Calculated properties

BP (F-43m) with Ge on 1.56% of the B sites (6.7×10²⁰ cm⁻³), periodic array of neutral dopants, at the undoped r2SCAN lattice, no spin-orbit coupling by LAK on r2SCAN geometries (remark: not checked against measurements) -> n/N_D 1
Ce-doped In2O3 (Ia-3, 9.5×10²⁰ cm⁻³, 3.12% of In sites substituted), periodic array of neutral dopants, site beside 6 O, at the undoped r2SCAN lattice, site symmetry 2, no spin-orbit coupling by LAK on r2SCAN geometries (remark: not checked against measurements; another form is close in energy, and other methods may prefer it; one dopant per cell can't show mixed charge states; dopant states pin the Fermi level, so the carrier count is an estimate) -> n/N_D 0.35
F-43m ZnSe host with aluminum incorporated at 1.56% of the zinc lattice positions (3.4×10²⁰ cm⁻³), periodic array of neutral dopants, at the undoped r2SCAN lattice, no spin-orbit coupling by TASK on r2SCAN geometries (remark: not checked against measurements) -> n/N_D 1
cubic SrTiO3 (Pm-3m) with a 2.08% Cl fraction on the O sublattice (1.0×10²¹ cm⁻³), periodic array of neutral dopants, at the undoped r2SCAN lattice, no spin-orbit coupling by TASK on r2SCAN geometries (remark: not checked against measurements; forms that distort the whole host were lower) -> n/N_D 1
α-phase Ga2O3 (space group R-3c) with 6.25% of the Ga atoms replaced by Ge (2.6×10²¹ cm⁻³), periodic array of neutral dopants, at the undoped r2SCAN lattice, no spin-orbit coupling by TASK on r2SCAN geometries (remark: not checked against measurements) -> n/N_D 1
HfS2 (P-3m1) with Cl on 2.08% of the S sites (6.2×10²⁰ cm⁻³), bulk layered crystal, periodic array of neutral dopants, at the undoped r2SCAN+rVV10 lattice, no spin-orbit coupling by r2SCAN on r2SCAN+rVV10 geometries (remark: not checked against measurements) -> n/N_D 1
GaN (P63mc) with Ti on 2.78% of the Ga sites (1.2×10²¹ cm⁻³), periodic array of neutral dopants, at the undoped r2SCAN lattice, site symmetry m, no spin-orbit coupling by TASK on r2SCAN geometries (remark: not checked against measurements; another form is close in energy, and other methods may prefer it; one dopant per cell can't show mixed charge states; dopant states pin the Fermi level, so the carrier count is an estimate) -> n/N_D 0.06
Si_Zn-doped Zn2SnO4 (P4122) at 6.25% site fraction, 1.5×10²¹ Si/cm³, periodic array of neutral dopants, site beside 4 O, at the undoped r2SCAN lattice, site symmetry 2, no spin-orbit coupling by LAK on r2SCAN geometries (remark: not checked against measurements; another form is close in energy, and other methods may prefer it) -> n/N_D 2
GaN:Cl (P6₃mc) with [Cl] = 6.1×10²⁰ cm⁻³ (1.39% of N sites), periodic array of neutral dopants, at the undoped r2SCAN lattice, no spin-orbit coupling by LAK on r2SCAN geometries (remark: not checked against measurements) -> n/N_D 2
R3m γ-InSe with 6.25% Si_In (Si concentration 1.1×10²¹ cm⁻³), bulk layered crystal, periodic array of neutral dopants, site beside 3 Se and 1 In (in its layer's upper half, along z), at the undoped r2SCAN+rVV10 lattice, site symmetry 3m, no spin-orbit coupling by r2SCAN on r2SCAN+rVV10 geometries (remark: not checked against measurements; another form is close in energy, and other methods may prefer it; one dopant per cell can't show mixed charge states) -> n/N_D 1
MgZnO2 (Pmc21) with 6.25% of the Zn sites occupied by Mo (1.3×10²¹ cm⁻³), ordered alloy, periodic array of neutral dopants, at the undoped r2SCAN lattice, site symmetry 1, no spin-orbit coupling by r²SCAN (remark: not checked against measurements; another form is close in energy, and other methods may prefer it; one dopant per cell can't show mixed charge states; dopant states pin the Fermi level, so the carrier count is an estimate) -> n/N_D 0.13
F-43m GaP host with silicon incorporated at 1.56% of the gallium lattice positions (3.9×10²⁰ cm⁻³), periodic array of neutral dopants, at the undoped r2SCAN lattice, no spin-orbit coupling by r²SCAN (remark: not checked against measurements) -> n/N_D 1